First-principles data

Crystal	System	Functional	Remark	Result
CH₃CCC(CH₃)O(a) → CH₃CCCCH₃(a) + O(a) on the Mo(110) facet	-	harmonic transition-state theory on rev-vdW-DF2	this method missed its lab check on barriers	log₁₀ of the forward rate constant kf (s⁻¹) at 200 °C 10.9; log₁₀ of the forward rate constant kf (s⁻¹) at 300 °C 11.3; log₁₀ of the forward rate constant kf (s⁻¹) at 400 °C 11.5; log10(k_rev/s⁻¹) at 300 °C, per site at unit coverages -1.8; log₁₀ of the surface reaction probability per collision from the gas phase at 300 °C 0.0
the reaction Ru(CH2CHCH2)2(cod)* → Ru(CH2CHCH2)(CH2CCH2)(cod)* + H* on Ru(0001)	cod: 1,5-cyclooctadiene	harmonic transition-state theory on optB88-vdW//rev-vdW-DF2	the same calculation in rev-vdW-DF2 missed its lab check on barriers; it probably has a faster way to split	log₁₀ of the forward rate constant kf (s⁻¹) at 200 °C 10.1; log₁₀ of the forward rate constant kf (s⁻¹) at 300 °C 10.6; log₁₀ of the forward rate constant kf (s⁻¹) at 400 °C 11.0; log₁₀ of the surface reaction probability per collision from the gas phase at 300 °C 0.0
CCHCHCHCCHCH₂CO(a) → CCHCHCHCCCH₂CO(a) + H(a) on the Rh(211) facet	-	harmonic transition-state theory on optB88-vdW//rev-vdW-DF2	the same calculation in rev-vdW-DF2 missed its lab check on barriers	log₁₀ of the forward rate constant kf (s⁻¹) at 200 °C 7.9; log₁₀ of the forward rate constant kf (s⁻¹) at 300 °C 8.9; log₁₀ of the forward rate constant kf (s⁻¹) at 400 °C 9.6; log10(k_rev/s⁻¹) at 300 °C, per site at unit coverages 7.2